First-principles data

*CH₂C(O)CHCCH → *CH₂C(O)CHCC + *H on the Al/Ru-terminated RuAl(110) facet | r²SCAN+rVV10//rev-vdW-DF2 (remark: not checked against measurements; the slab's lower magnetic state isn't used) | reaction energy (each species adsorbed separately): -0.34 eV
elementary step Al(CH₃)I* → AlI* + CH₃* on the Al-terminated D0₂₃-ZrAl₃(110) slab | optB88-vdW//rev-vdW-DF2 (remark: this method puts whole depositions too far uphill) | reaction energy (each species adsorbed separately): 0.36 eV
the reaction AlH(dmap)* → AlH* + dmap* on Al/Cu-terminated θ-CuAl2(101), dmap: 1-dimethylamino-2-propoxide | RPBE//rev-vdW-DF2 (remark: this method puts whole depositions too far uphill) | reaction energy (each species adsorbed separately): 0.69 eV
the reaction CH2CCHCCH* → CH2CCHCC* + H* on Al-terminated NiAl(100) | rev-vdW-DF2 (remark: not checked against measurements) | reaction energy (each species adsorbed separately): 0.42 eV
non-crystalline Al₃O₃N, reaction Al-O + HCl → Al-Cl + H-O of one molecule with one Al-O bond, at one 1.72 Å bond picked as typical, with the attacked Al bonded to 3 O and 1 N, and the leaving O to 3 Al at angles of 109° and 144° to the bond | r²SCAN on r²SCAN+rVV10 geometries (remark: the same calculation in r2SCAN+rVV10 missed its lab check on reaction energies; a learned potential made the glass; other bonds change too; the search is unsure in glasses with a metal; the molecule falls apart with no barrier; the attacked bond doesn't fully break) | reaction energy (from the free gas and the empty glass, negative if favourable): 3.05 eV
hydrogenated amorphous silicon, with 10% H (modelled as H12Si108), reaction Si-Si + HBr → Si-Br + H-Si of one molecule with one Si-Si bond, at one 2.29 Å bond picked as typical, with the attacked Si bonded to 1 H and 3 Si, and the leaving Si to 4 Si at angles of 103°, 113° and 123° to the bond | r²SCAN+rVV10 (remark: this method missed its lab check on reaction energies; a learned potential made the glass; other bonds change too; some cells of the glass have a lower form; the attacked bond doesn't fully break) | reaction energy (from the free gas and the empty glass, negative if favourable): 0.83 eV
hydroxylated wz-ZnO(0001) at a bridging-OH density of 5.6 nm⁻², reaction O-ZnCl* + H2O → O-Zn(OH)* + HCl (co-reactant's ligand exchange; following O-H* + ZnCl2 → O-ZnCl* + HCl; the grafted Zn is bonded to one O and one OH of the surface), 1.08 nm² cell | r²SCAN+rVV10 (remark: not checked against measurements; other bonds change too; the polar slab has an unscreened field; the reference surface relaxed to a lower form; the surface rearranged as it relaxed) | reaction energy (from the separated reactants to the separated products): 0.94 eV
otherwise clean GaP(110), reaction Cl* + H* → HCl(g) (recombinative desorption) at two bonded surface atoms (Ga-Cl and P-H), 1.25 nm² cell | r²SCAN+rVV10 (remark: not checked against measurements) | reaction energy (to the separated products): 1.59 eV | reaction energy (to the adsorbed products, before desorption): 1.22 eV | desorption energy of the gaseous product: 0.37 eV
surface reaction SiHBr₂_ads → SiHBr_ads + Br_ads on tetragonal MoSi₂(110) terminated by both Mo and Si atoms | r²SCAN+rVV10//rev-vdW-DF2 (remark: not checked against measurements) | reaction energy (each species adsorbed separately): -0.25 eV
the reaction AlCl3* + CuI* → AlCl3I* + Cu* on Al/Cu-terminated η2-CuAl(001) (axes b < c < a) | r²SCAN+rVV10//rev-vdW-DF2 (remark: this method puts whole depositions too far uphill) | reaction energy (each species adsorbed separately): 0.90 eV
CHCCHCHCC* + O* → CCCHCHCC* + OH* step on the (100) surface of Rh | RPBE//rev-vdW-DF2 (remark: not checked against measurements) | reaction energy (each species adsorbed separately): 0.00 eV
InAs(110) surface without adsorbates, reaction Te (adatom) + As (top layer) → Te (top layer) + As (adatom) (an adatom's exchange into the top layer), 1.57 nm² cell | RPBE//r²SCAN+rVV10 (remark: not checked against measurements) | reaction energy: 0.05 eV
the reaction Co(CH2CHCH2)* + H* → Co* + CH3CHCH2* on Co/Si-terminated CoSi2(110) | rev-vdW-DF2 (remark: this method puts whole depositions too far uphill) | reaction energy (each species adsorbed separately): -0.83 eV
reaction cyclo[C(CHC)CCCHCH]* → cyclo[CCCCHCH]* + CHC* on Ru(10-15) precovered with 8.9 O per nm², 1.35 nm² cell | RPBE//rev-vdW-DF2 (remark: not checked against measurements; the layer rearranges into a higher form than its reference, and a lower one may exist; the search may have missed a lower arrangement of the layer) | reaction energy (each species adsorbed separately): 0.60 eV
α-Al₂O₃(0001) (hydroxylated, 15.3 μ-OH nm⁻²), etch step *Al + *OH + HF(g) + HF(g) → *Al-F + HF(g) + H2O(g) (HF turning OH into H2O, with a second HF as the proton's relay), 1.37 nm² cell | RPBE//r²SCAN+rVV10 (remark: not checked against measurements) | reaction energy (from the separated reactants to the separated products, at the best site found): -0.83 eV
otherwise clean InAs(110) surface, reaction Cl* + H* → HCl(g) (recombinative desorption) at two top atoms that face each other across a trough (In-Cl and As-H), 1.57 nm² cell | RPBE//r²SCAN+rVV10 (remark: not checked against measurements) | reaction energy (to the separated products): 0.51 eV | reaction energy (to the adsorbed products, before desorption): 0.41 eV | desorption energy of the gaseous product: 0.10 eV